Crystal; Symmetry; System; Method; Remark; Electron effective mass m* [m_0]
CsSbP2O8; P-3; +1.6% uniaxial strain along [0001]; r2SCAN; -; 1.05
ordered Sn0.5Ge0.25Si0.25O2; #12; -; vdW-DF-C09; -; 0.20
YGe2NbO8; #82; -; PBEsol; doubtful: the k-points may have missed a band edge, or a crossing of bands; 1.90
ordered Mg0.75Hg0.25S0.25Te0.75; #25; -; PBE; -; 0.16
lanthanum scandate (LaScO3); #156; -; PBEsol; -; 1.01
MgLaLuS4; #107; -; PBEsol; -; 0.70
SnWO5; #9; -; r2SCAN; doubtful; 1.41
ordered ScIn0.5Ga0.5O3; #146; -; PBEsol; -; 0.39
K5AuO2I2; #55; at 1 GPa; PBEsol; -; 0.92
CdHgZn2S4; P3m1; -; GLLB-SC; -; 0.16
ordered Ba0.5Sr0.5ZrO3; #25; uniaxially strained by +2.4% along [001]; LDA; -; 0.58
BiAlO3; R3m; +1.5% uniaxial strain along [11-20], other dimensions held; PBE; doubtful; 0.33
cubic lead zirconate; #221; -; PBEsol; -; 0.27
SiGe2N4; #11; (010) plane strained biaxially by +3%; PBEsol; -; 0.31
YInGa2O6; #164; (0001) plane strained biaxially by +3%; LDA; -; 0.29
hafnium silicate (HfSiO4); #109; -; PBEsol; -; 1.30
ordered MoS0.5SeTe0.5; #156; -; LDA; -; 0.69
Rb4Au6S5; P31m; -; PBEsol; -; 0.60
HfZrO4; Pmmn; -; PBE; -; 0.98
Sr3Bi2O8; #166; -; PBEsol; -; 0.26
ordered PbZnS0.5Se1.5; #6; -; PBEsol; doubtful; 0.24
InBN2; #156; -; rSCAN; -; 0.20
SnCO4; #9; -; r2SCAN+rVV10; -; 0.57
WMo3S3Te5; Pm; at 3 GPa; vdW-DF; -; 0.80
yttrium orthoaluminate (YAlO3); #155; -3% uniaxial deformation along [0001], cell otherwise fixed; SCAN; -; 0.56
Ge3Hf3N8; #174; -; rSCAN; -; 0.33
Ge2Si; #119; (110) plane strained biaxially by +2%; rev-vdW-DF2; doubtful: the gap is so narrow that the bands may be inverted; 0.12
ordered W0.75Mo0.25O3; #123; -; r2SCAN; doubtful; 0.25
Mg7SeTe6; #166; (0001) plane strained biaxially by +2.4%; PBE; -; 0.22
InScAlN3; P21; -; RPBE; -; 0.46
SnSSe; -; 2D sheet, +2.4% uniaxial strain along the shortest lattice vector; PBEsol; -; 0.34
GeSn2N4; #6; at 4 GPa; PBEsol; -; 0.15